Q: What does r²SCAN+U+rVV10 give for the (0001) surface of CdI2-type TiCl2 (P-3m1) (ending in Cl over Ti)?
A: The local magnetic moment of the topmost Ti atoms is 1.54 μB.

Task: estimate the HSE06 result for a vacant Si site in sillenite Bi$_{12}$SiO$_{20}$ (remark: further charges may be stable).
Answer: (2+/+) double donor level above the valence band 0.43 eV, (2+/+) double donor level below the conduction band 3.18 eV, (+/-) transition level above the valence band 1.36 eV, (+/-) transition level below the conduction band 2.25 eV, (-/4-) transition level above the valence band 1.38 eV and (-/4-) transition level below the conduction band 2.22 eV